## orthorhombic Ti2MoAl in Ama2, #40
r2SCAN+SOC results
volume: 16.0 Å³/atom